HSE06 ΔSCF on r2SCAN+rVV10 geometries predicts that a W atom (in C8H18N2W; bonded to 2 N, and to 2 O of the surface) of the adsorbed product of the step O-H* + O-W(NtBu)2(NMe2)* → (O)2W(NtBu)2* + HNMe2 (earlier: W(NtBu)2(NMe2)2 binds at O-H and loses NMe2 as HNMe2) on amorphous SiO2 with 4.1 OH groups/nm² (adsorbate coverage of 0.69 per nm²) (remark: not checked against measurements; one small patch, and a learned potential made the glass; the surface is metastable, as it has a lower form; the product may have lower forms; less sure for a transition metal in a compound) has a core-level W 4f7/2 binding-energy shift (relative to W bonded to 4 N in gaseous W(NtBu)2(NMe2)2) of 1.46 eV.